| formula | space group | case | theory | remark | result |
|---|---|---|---|---|---|
| zirconium dioxide | P42/nmc, tetragonal | B_O | r²SCAN with HSE06 band edges | an unsure finite-size correction; such peaks were too low in GaN | emission peak if radiative (hole capture at charge +4) 3.67 eV |
| alpha-silicon nitride | P31c, trigonal | C_N, on the 2a site with 3 Si neighbours at a mean 1.73 Å | r²SCAN with HSE06 band edges | such peaks were too low in GaN; this method missed its lab check on levels | emission peak if radiative (electron capture at charge 0) 2.58 eV |
| tetragonal BaTiO3 | P4mm | N on O's site, on the 2c site with 2 Ti neighbours at a mean 1.99 Å | r²SCAN with HSE06 band edges | the perfect host is probably unstable at 0 K; such peaks were too low in GaN; this method missed its lab check on levels | emission peak if radiative (electron capture at charge 0) 0.79 eV |
| zincite (zinc oxide) | - | As_O | r²SCAN with HSE06 band edges | such peaks were too low in GaN; this method missed its lab check on levels | emission peak if radiative (hole capture at charge -1) 1.48 eV |
| β-gallium(III) oxide | C2/m, monoclinic | Ca_Ga, on the 4i site with 6 O neighbours at a mean 2.00 Å | r²SCAN with HSE06 band edges + a polaron self-interaction correction | such peaks were too low in GaN; this method missed its lab check on levels | emission peak if radiative (electron capture at charge 0) 1.87 eV |
| diamond cubic silicon | - | Co_i | r²SCAN with HSE06 band edges | a lower state may be missing; such peaks were too low in GaN | emission peak if radiative (hole capture at charge 0) 0.70 eV |
| α-TeO2 | P41212 | Nb on Te's site | r²SCAN with HSE06 band edges | such peaks were too low in GaN; this method missed its lab check on levels | emission peak if radiative (hole capture at charge -1) 1.66 eV |
| magnesium aluminate spinel | Fd-3m, cubic | N_i | r²SCAN with HSE06 band edges | a lower state may be missing; such peaks were too low in GaN | emission peak if radiative (hole capture at charge -1) 2.30 eV |
| YAG (YAG) | Ia-3d, cubic | Zn_i | r²SCAN with HSE06 band edges | a lower state may be missing; a charge may not be stable; such peaks were too low in GaN | emission peak if radiative (hole capture at charge +1) 3.73 eV |
| indium gallium zinc oxide | R3m, rhombohedral | Ag_Zn | r²SCAN with HSE06 band edges | such peaks were too low in GaN; this method missed its lab check on levels | emission peak if radiative (electron capture at charge +1) 0.93 eV |
| diamond (carbon) | - | Pd_i | r²SCAN with HSE06 band edges | a lower state may be missing; not converged with the cell's size; such peaks were too low in GaN | emission peak if radiative (hole capture at charge -1) 3.08 eV |
| zinc-blende GaAs | F-43m | interstitial Ru | r²SCAN with HSE06 band edges | a lower state may be missing; such peaks were too low in GaN | emission peak if radiative (electron capture at charge +1) 0.60 eV |
| γ-indium monoselenide | R3m, rhombohedral | C_Se, on the 3a site with 3 In neighbours at a mean 2.65 Å | r²SCAN+rVV10 with HSE06 band edges | such peaks were too low in GaN | emission peak if radiative (electron capture at charge 0) 0.76 eV |
| 4H-silicon carbide | P63mc, hexagonal | H_C, on the 2a site with 4 Si neighbours at a mean 1.89 Å | r²SCAN with HSE06 band edges | such peaks were too low in GaN | emission peak if radiative (hole capture at charge 0) 1.58 eV |
| magnesium oxide | Fm-3m, cubic | Sb_Mg | r²SCAN with HSE06 band edges | an unsure finite-size correction; such peaks were too low in GaN | emission peak if radiative (electron capture at charge +3) 1.58 eV |
| rhombohedral germanium telluride | - | B_i | r²SCAN+rVV10 with HSE06 band edges | a lower state may be missing; such peaks were too low in GaN; this method missed its lab check on levels | emission peak if radiative (electron capture at charge 0) 0.31 eV |
| rutile germania | - | Cr_i | r²SCAN with HSE06 band edges | a lower state may be missing; an unsure finite-size correction; such peaks were too low in GaN | emission peak if radiative (hole capture at charge +2) 1.08 eV |
| PZT 50/50 | R3m, rhombohedral | Cu_Ti | r²SCAN with HSE06 band edges | such peaks were too low in GaN; this method missed its lab check on levels | emission peak if radiative (electron capture at charge -1) 1.50 eV |
| ordered Ga0.125Al0.875N | Cm, monoclinic | Ru_i, an ordered alloy | r²SCAN with HSE06 band edges | a lower state may be missing; an unsure finite-size correction; a charge may not be stable; such peaks were too low in GaN | emission peak if radiative (hole capture at charge +1) 2.24 eV |
| ordered Hf0.5Zr0.5O2 | P-1, triclinic | Au_Hf, an ordered alloy | r²SCAN with HSE06 band edges | a charge may not be stable; such peaks were too low in GaN | emission peak if radiative (hole capture at charge -2) 2.19 eV |
| Dy2O3 | Ia-3 | interstitial Ta | r²SCAN with HSE06 band edges | a lower state may be missing; an unsure finite-size correction; such peaks were too low in GaN | emission peak if radiative (hole capture at charge +4) 1.62 eV |
| HfO2 | P42/nmc | interstitial C | r²SCAN with HSE06 band edges | a lower state may be missing; such peaks were too low in GaN | emission peak if radiative (hole capture at charge 0) 2.33 eV |
| ferroelectric lithium niobate | R3c, rhombohedral | Ru_Nb | r²SCAN with HSE06 band edges | such peaks were too low in GaN | emission peak if radiative (hole capture at charge -1) 2.42 eV |
| 3R-MoS2 | R3m | Zn on Mo's site | r²SCAN+rVV10 with HSE06 band edges | such peaks were too low in GaN | emission peak if radiative (hole capture at charge -2) 0.92 eV |
| rutile MgF2 | P42/mnm | Cl on F's site | r²SCAN with HSE06 band edges | such peaks were too low in GaN | emission peak if radiative (electron capture at charge +1) 6.32 eV |
| tetragonal PTO | - | Co_Ti | r²SCAN with HSE06 band edges | such peaks were too low in GaN; this method missed its lab check on levels | emission peak if radiative (hole capture at charge -2) 0.80 eV |
| cubic yttria | - | Ca_Y, on the 8a site with 6 O neighbours at a mean 2.28 Å | r²SCAN with HSE06 band edges + a polaron self-interaction correction | such peaks were too low in GaN; this method missed its lab check on levels | emission peak if radiative (electron capture at charge 0) 3.60 eV |
| InAl7N8 | Cm | Be on In's site, an ordered alloy | r²SCAN with HSE06 band edges + a polaron self-interaction correction | such peaks were too low in GaN; this method missed its lab check on levels | emission peak if radiative (electron capture at charge 0) 2.14 eV |
| BN | F-43m | interstitial W | r²SCAN with HSE06 band edges | a lower state may be missing; not converged with the cell's size; such peaks were too low in GaN | emission peak if radiative (electron capture at charge +1) 2.66 eV |
| rutile titanium dioxide | P42/mnm, tetragonal | H_O | r²SCAN with HSE06 band edges + a polaron self-interaction correction | such peaks were too low in GaN; this method missed its lab check on levels | emission peak if radiative (hole capture at charge 0) 2.59 eV |
| sapphire (aluminum oxide) | - | As_Al | r²SCAN with HSE06 band edges | such peaks were too low in GaN | emission peak if radiative (electron capture at charge +2) 2.23 eV |
| hafnon (hafnium silicate) | - | P_Hf | r²SCAN with HSE06 band edges | such peaks were too low in GaN; this method missed its lab check on levels | emission peak if radiative (electron capture at charge +1) 2.11 eV |